Computed values

[r²SCAN + harmonic transition-state theory] ordinary C-O bond near the interface of SiO2 with 4H-SiC(1-100), 0.4 Å into the amorphous SiO2 from interface 1, total charge 0, reaction: C-O + H2O → C-OH + H-O (remark: one path at one site in one model; may include a change elsewhere in the stack; the reactants have a lower arrangement; only H's modes are counted, with one too many at the saddle; no tunnelling; not checked against measurements): forward kinetic isotope effect, kH/kD, at 125 °C = 1.4, forward kinetic isotope effect, kH/kD, at 400 °C = 1.2
[r²SCAN + harmonic transition-state theory] dangling bond on a Ge atom bound to three Si atoms in the vicinity of the unstrained Si0.75Ge0.25(001)–SiO2 interface, 0.5 Å into the Si0.75Ge0.25 from interface 2, total charge 0, reaction: Ge-H → bare Ge + H in a nearby bond (remark: one path at one site in one model; more than one step, with one saddle converged; only H's modes are counted; no tunnelling; the same calculation in HSE06 missed its lab check): forward kinetic isotope effect, kH/kD, at 125 °C = 1.9, forward kinetic isotope effect, kH/kD, at 400 °C = 1.6